DFT results

crystal	symmetry	method	result
PdAuIn4	P4/mmm, no. 123	WC	density of states within about 0.2 eV of the Fermi level 0.342 states/eV per atom
PtAs	P63/mmc, no. 194	AM05	density of states within about 0.2 eV of the Fermi level 0.471 states/eV per atom; mean Fermi velocity 6.842 10⁵ m/s; shear modulus (Hill average) 27.46 GPa; Young's modulus (Hill average) 77.98 GPa; elastic constant C11 195.3 GPa; elastic constant C12 141.2 GPa
AuNi2In2	I4mm, no. 107	PBEsol	density of states within about 0.2 eV of the Fermi level 0.864 states/eV per atom
CoPd2Ni4	R3m, no. 160	PBEsol	density of states within about 0.2 eV of the Fermi level 1.473 states/eV per atom; spin polarisation near the Fermi level -73.93 %; largest spin moment on one atom 1.794 μB